According to r2SCAN+rVV10, the (100) surface of Ba3AlBi3 (space group Cmce) has an E_surf of 0.40 J/m2.